Simulation summary

## bixbyite In2O3 (Ia-3), Mg on In's site next to Mo on In's site, charge +2, on the In site with 6 O at 2.18 Å and the In site with 6 O at 2.13 to 2.23 Å, atom: O with 1 Mo at 1.82 Å and 2 In at 2.33 to 2.43 Å, 1.8 Å from the defect
r2SCAN ΔSCF results
remark: such values missed their lab check
O 1s core-level shift (CLS) referenced to the ideal bulk crystal: 1.55 eV
initial-state O 1s binding-energy shift with respect to the pristine crystal: 1.89 eV
core-hole screening component of the oxygen 1s XPS chemical shift vs. the defect-free crystal: -0.34 eV

## interstitial Ni in amorphous Si2N2O, charge -1, Fermi level at mid-gap, mean over cells' lowest sites
r2SCAN+rVV10 on r2SCAN geometries results
remark: not checked against measurements; a learned potential made the glass; the guest binds to a flaw of the glass in some cells
solution energy referenced to bulk Ni: 2.03 eV
insertion energy relative to an isolated Ni atom: -2.82 eV

## a-SiO2 terminated by OSi(CH3)3 (2.1 nm⁻²) and OH (2.1 nm⁻²), surface O atom (bonded to H and Si, and to Hf of the adsorbate; donating an H bond to O; 2.7 Å below the adsorbate-free surface's top heavy atom; one of 2 alike) beside intact adsorbed HfI4, coverage 0.69 per nm²
r2SCAN+rVV10 results
remark: one small patch, and a learned potential made the glass; the surface is metastable, as it has a lower form
O–H bond length: 0.99 angstrom
O–Si bond length: 1.64 angstrom
O–Hf bond length to the adsorbate: 2.39 angstrom
H···acceptor distance of the hydrogen bond donated to O: 1.70 angstrom

## diffusion of the pair of substitutional P and a vacancy on Si sites along the Σ5 (310)[001] symmetric tilt grain boundary in fluorite NiSi2
DFT (PBEsol) results
remark: not checked against measurements
defect segregation energy with respect to bulk NiSi2 (negative = bound): -0.63 eV

## amorphous Ga2O3, Ga atom (bonded to 4 O; 3.93 Å from the defect) at an O vacancy with one H 2.6 Å away (charge -1; as H on metal; the missing O was bonded to 4 Ga; the metals nearest to the vacant site are Ga at 1.5 Å, Ga at 1.8 Å, Ga at 2.3 Å, Ga at 2.3 Å and Ga at 3.3 Å)
DFT (r2SCAN) results
remark: such values missed their lab check; a learned potential made the glass; metals trap two of the electrons; the sign means little, as η is near 1
gallium-71 quadrupolar coupling C_Q: -17.6 MHz
asymmetry parameter of the nuclear quadrupole interaction: 0.91

## HfZrO4 (Pc), Al on Zr's site next to Si on Hf's site, polar orthorhombic phase, Hf and Zr in alternate (001) planes, charge 0, spin 1/2, about C1 symmetry, nucleus: Al with 6 O at 1.91 to 2.12 Å, part of the defect, 4.34 Å from the atom with the most spin
hybrid DFT (HSE06) results
remark: a lower, rearranged state exists; the isotropic part lacks core polarization
aluminum-27 A-tensor principal value closest to zero: 0.24 MHz
²⁷Al principal hyperfine constant A_ii (middle in magnitude): -0.41 MHz
principal ²⁷Al hyperfine coupling of largest magnitude: -0.42 MHz

## a-InGaZnO (In:Ga:Zn = 3:1:1), In atom (with a share of the trapped electrons; neighbours O at 2.12, 2.19, 2.21, 2.27 and 2.34 Å; nearest metal In at 2.93 Å; 2.08 Å from the defect) at an O vacancy (charge 0; the missing O was bonded to 3 In and 1 Zn; nearest metals In at 2.0 Å, In at 2.1 Å, Zn at 2.5 Å, In at 2.7 Å and Zn at 2.9 Å)
DFT (r2SCAN) results
remark: a learned potential made the glass; it may ionize in a larger cell
increase in s-electron count within the atomic sphere relative to the same atom without the defect: 0.07

## calcium-doped Hf0.75Zr0.25O2 in the polar Pca2_1 phase, Ca on 6.25% of cation sites with compensating V_O on 3.12% of O sites, stress-free, one quasi-random Hf23Zr7Ca2O62 cell, uniform polarization reversal with oxygen crossing the cation planes, through Pbcm
DFT (r2SCAN) results
remark: not checked against measurements
polarisation switching barrier: 156.3 meV per formula unit
energy of the switched state relative to the initial state, with the dopant sites unchanged: -3.2 meV per formula unit
c-axis spontaneous polarization, half the polarization change on switching: 65.2 μC/cm²

## intermediate in the aqueous cleavage of the Si-Si bond of SiH2F-SiH3 (a cluster model of silicon) by HF with H3O⁺, 3 further explicit waters, etchant at 1 mol/L, its parts already together, associative path; at this point: adduct
ωB97M-V/SMD//B3LYP-D4 results
WBI of the Si–Si bond to the leaving group: 0.96
net atomic charge of the silicon centre from intrinsic atomic orbitals: 0.92 e
IAO charge on the leaving Si: 0.33 e

## cubic BN (F-43m) doped with Se on 3.12% of the N sites (2.7×10²¹ cm⁻³), periodic array of neutral dopants, at the undoped r2SCAN lattice, no spin-orbit coupling
LAK on r2SCAN geometries results
remark: not checked against measurements
impurity scattering potential for electrons (rms matrix element times cell volume) at q = 1.74 Å⁻¹ and 0.00 eV from the conduction band edge: 56 eV Å³

## Ga-Zn-O in the amorphous phase (Ga:Zn at. ratio 1:5), Zn atom (bonded to 5 O at 2.01 to 2.24 Å), defect-free, quenched sample 3
LAK on r2SCAN geometries results
remark: such values missed their lab check; a learned potential made the glass
zinc-67 quadrupolar coupling C_Q: 9.2 MHz

## hydroxylated rutile SnO2(110) at terminal and bridging OH coverages of 4.7 and 4.7 per nm², reaction O-H* + O-SnCl3* → (O)2SnCl2* + HCl (later ligand exchange; following O-H* + SnCl4 → O-SnCl3* + HCl; the grafted Sn is bonded to one O and one OH of the surface), 1.29 nm² cell
rev-vdW-DF2//r2SCAN+rVV10 results
remark: r2SCAN+rVV10 missed its lab check on barriers; sensitive to the slab's thickness
activation energy E_a: 0.88 eV
reverse reaction barrier relative to the adsorbed product state: 0.20 eV
overall activation energy, largest rise from any state to a later one, with desorption included: 1.12 eV

## the aqueous cleavage of the Si-As bond of SiH2(OH)-AsH2 (a cluster model of arsenic-doped silicon) by water (helped by H3PO4), 3 further explicit waters, etchant at 1 mol/L, direct path with no adduct
LC-ωPBE-D3(BJ)/SMD//B3LYP-D4 results
remark: this method missed its lab check
reactant-complex free energy at 25 °C, referenced to the free reactants: 19.1 kJ/mol
free energy ΔG at 25 °C of the first activated complex, for transfer of H, taking the separated reactants as zero: 67.6 kJ/mol
ΔG(INT) vs. separated reactants (bond intact, 25 °C): 53.0 kJ/mol
Gibbs energy of the second transition state relative to the separated reactants (Si-O forms, Si-As breaks and H transfer, 25 °C): 57.4 kJ/mol
Gibbs energy ΔG of the post-reactive complex relative to the reactants at infinite separation (25 °C): -41.7 kJ/mol

## Sb at the Σ13 (431)[-111] STGB in bcc Mo, substituting for Mo 3.5 Å from the boundary plane, one solute atom per 1.01 nm²
DFT (r2SCAN) results
remark: this method missed its lab check
segregation energy from substitutional solution in bulk molybdenum (negative when the solute is bound): 0.08 eV

## thermal ALD cycle NiCl2 → purge → Al(CH3)2Cl → purge → H2 → purge for Ni2Al3 on the Al-terminated (10-11) surface of Ni2Al3, doses: 10 Pa for 2 s then 100 Pa for 10 s then 100 Pa for 10 s, with 5 s purges
a mean-field microkinetic model on RPBE//rev-vdW-DF2 (worse than guessing on published processes) results
remark: this model missed its lab check; growth may be false or begin too cold, as the functionals may put it too far downhill; growth from the precursor alone may be false; no growth of Ni2Al3; not yet steady
net number of Al atoms deposited per unit area per cycle at 100 °C: 0.00 atoms/nm²
net number of Ni atoms deposited per unit area per cycle at 100 °C: 0.017 atoms/nm²

## Ti (P63/mmc), La on Ti's site
DFT (r2SCAN) results
remark: not checked against measurements
solution energy of La relative to bulk La: 1.76 eV

## N at the Σ = 9 (114)[1-10] symmetric tilt grain boundary in fcc Ir, interstitial, 0.8 solute atoms per nm²
LAK + Landauer transport results
remark: the same calculation in r2SCAN missed its lab check on pure metals' clean boundaries; a lower structure may exist; may not be converged
solute contribution to the specific grain boundary resistance: 0.002 fΩ m²
RA: 0.571 fΩ m²
1 − T̄ (T̄ = mean electron transmission probability): 53.5 %
Landauer conductance per unit cross-sectional area: 0.9362 ×10¹⁵ S/m²

## initially clean Nb(110) after adsorption of 6.5 H atoms per nm², removal of one surface atom as Nb(g), 0.92 nm² cell
rev-vdW-DF2//r2SCAN+rVV10 results
remark: not checked against measurements; an upper bound
ΔE_removal at the most favorable site found, with any ligands drawn from the surface: 8.74 eV

## the reaction Si3H8* → SiH3SiH2* + SiH3* on Si-terminated NbSi2(10-12) precovered with 16.9 Nb per nm², 1.53 nm² cell
harmonic transition-state theory on r2SCAN+rVV10//rev-vdW-DF2 results
remark: the same calculation in rev-vdW-DF2 missed its lab check on clean surfaces' barriers; the surface itself rearranges; the layer rearranges into a lower form than its reference; an adsorbed state may be short-lived; the layer is metastable; only an estimate, as no saddle converged; may be too fast, as any rise to the separated fragments isn't counted; a reactant or product has no intact minimum
log10 of the reverse rate coefficient in s⁻¹ per surface site at 300 °C, for unit coverages of the reacting species: -12.1

## Ga-Zn-O in the amorphous phase (Ga:Zn at. ratio 5:1), O atom (bonded to 1 Ga and 2 Zn; to 2 Ga and 2 Zn without the defect; 3.21 Å from the defect) at interstitial H (charge +1; as a hydroxyl; nearest metals Ga at 2.3 Å, Ga at 2.5 Å, Zn at 2.6 Å, Ga at 2.6 Å and Zn at 3.1 Å)
HSE06 on r2SCAN geometries results
remark: such values missed their lab check; a learned potential made the glass
¹⁷O quadrupole coupling constant (C_Q): 5.05 MHz

## ligand exchange Hf(N(CH3)2)4 + SiH(CH3)3 → HfH(N(CH3)2)3 + Si(CH3)3(N(CH3)2) in the gas phase
transition-state theory with Eckart tunneling on PBE0-D3(BJ)//ωB97X-D3(BJ) results
remark: not checked against measurements
common logarithm of the high-pressure limiting rate coefficient in cm³ molecule⁻¹ s⁻¹ at 100 °C: -24.1
common logarithm of the high-pressure limiting rate coefficient in cm³ molecule⁻¹ s⁻¹ at 200 °C: -22.6
common logarithm of the high-pressure limiting rate coefficient in cm³ molecule⁻¹ s⁻¹ at 300 °C: -21.5
common logarithm of the high-pressure limiting rate coefficient in cm³ molecule⁻¹ s⁻¹ at 400 °C: -20.7

## layered hexagonal (held flat) ZnS with Mg on 4.17% of the cation sites, stress-free, one quasi-random Zn46Mg2S48 cell
DFT (PBEsol) results
remark: the same calculation in HSE06 missed its lab check
computed E_gap (counting any defect levels): 1.25 eV

## cubic TiN (titanium nitride) (#225), cleavage fracture on a (100) plane decorated with C_N substitutional defects, 2.79 C per nm² or 1 per 4 primitive cells of the plane, neutral cell, cut between atomic planes 2.12 Å apart, with Ti and N outermost on both sides
DFT (r2SCAN) results
normal traction T_n at rigid opening δ = 0.25 Å: 30.1 GPa
normal traction T_n at rigid opening δ = 0.38 Å: 32.6 GPa
normal traction T_n at rigid opening δ = 0.45 Å: 32.2 GPa
normal traction T_n at rigid opening δ = 0.65 Å: 28.1 GPa
normal traction T_n at rigid opening δ = 0.9 Å: 20.3 GPa
normal traction T_n at rigid opening δ = 1.4 Å: 8.78 GPa

## amorphous InGaZnO4 (cooled at 270 K/ps), O atom (of a hydroxyl; neighbours Zn at 2.05 Å (which has 4 O), In at 2.22 Å (5 O), In at 2.25 Å (6 O); H at 0.966 Å; 0.97 Å from the defect) at interstitial H (charge +1; as a hydroxyl; nearest metals Zn at 2.5 Å, In at 2.8 Å, In at 2.8 Å, Ga at 3.0 Å and In at 3.1 Å), 1 eV broadening, energy scale calibrated to ZnO's measured peak
r2SCAN with a full core hole results
remark: such values missed their lab check; a learned potential made the glass
photon energy at which the O K-edge absorption cross section first reaches 0.25 Mb: 533.66 eV
O K-edge XAS centroid (528–548 eV): 539.44 eV
energy position of peak 1 of 2 in the O K-edge X-ray absorption near-edge structure: 535.1 eV
position of the 2nd of 2 oxygen K-edge absorption peaks: 540.6 eV